When the (11-20) surface of Mg2PbS3 in P-3m1 (3.8 Å film) is calculated with DFT (PBEsol), the EA is 2.9 eV.